DFT results

Bi10Mo3O24 in C2, Pb on Bi's site, site 4c at 0.24 0.48 0.81, in the growth that favours it most
functional: r2SCAN with HSE06 band edges
midgap formation energy: 0.18 eV